Sr2TeBr2 in R-3m, no. 166, uniaxial strain ε = +1.5% along [0001] / LDA / minimum optical phonon frequency ω_min at the Γ point (imaginary modes negative) 55.35 cm^-1
MgYZn2Ga in I-4m2, no. 119, lattice parameters set to MgYZn2Pb values / PBEsol / minimum optical phonon frequency ω_min at the Γ point (imaginary modes negative) 66.30 cm^-1